Calculated properties

Calculations on USn [Pm-3m, cubic] with GGA-PBEsol yield a formation energy from the elements of 0.27 eV per atom.

Calculations on Sc5InN6 [P4/mmm, tetragonal] (-3% (001) biaxial strain) with HSEsol yield a calculated bandgap energy of 1.01 eV.

Calculations on V3Ag [Pm-3m] (at 2.5 GPa) with r²SCAN+rVV10 yield a density of electronic states g(E) within roughly 0.2 eV on either side of the Fermi level of 1.603 states/eV per atom and an average v_F of 2.455 10⁵ m/s.

With HSE06 hybrid DFT, we obtain for CO2 [R-3c] (remark: doubtful: it includes the strain energy of another functional's geometry) a formation energy from the elements of -1.33 eV per atom.

Calculations on Zr2Pd2InP [I-42d, tetragonal] with GGA-PBEsol (remark: without LO-TO splitting) yield a top zone-centre optical mode of 254 1/cm.

With r2SCAN meta-GGA, we obtain for Ga2TeS [P-3m1, trigonal] (P-3m1 configuration, 17% heteroatomic pairs) (remark: doubtful: it includes the strain energy of another functional's geometry) a configurational energy relative to the ordered P-3m1 structure containing 0% unlike pairs of -0.367 meV atom⁻¹.

Calculations on TiSnPtTe6 [Cm] with r²SCAN+rVV10 yield a formation energy from the elements of -0.42 eV per atom.

With BEEF-vdW, we obtain for CaPbMo2O8 [I-4, tetragonal] a lowest zone-center optical phonon frequency (negative if imaginary) of 75.49 1/cm, a lowest photon energy hν with α ≥ 10 μm⁻¹ of 3.261 eV, a power reflection coefficient at 589 nm of 17.53 %, an optical constant n at 589 nm of 2.440, an extinction coefficient at 589 nm of 0.000 and an optical constant n at 193 nm of 2.485.

With r2SCAN meta-GGA, we obtain for IrMn [P4/mmm, tetragonal] (+3.6% shear deformation between [110] and [001]) a net magnetization of 0.00 μ_B/atom.

With r2SCAN meta-GGA, we obtain for ZrMn6GaSi5 [P-6m2, hexagonal] a density of electronic states g(E) within roughly 0.4 eV on either side of the Fermi level of 0.418 states/eV per atom, a DOS spin polarization near E_F of 14.77 % and a max. atomic spin moment m_s of 2.175 μ_B.

Calculations on Li4Sr4Bi3Sb [I4mm, tetragonal] (+1.5% uniaxial strain parallel to [100]) with DD-r²SCANH yield a calculated E_g (direct) of 1.468 eV.

With SCAN, we obtain for Cu2HgSnSSe3 [Cm, monoclinic] (remark: doubtful: it includes the strain energy of another functional's geometry) a formation energy from the elements of -0.30 eV per atom.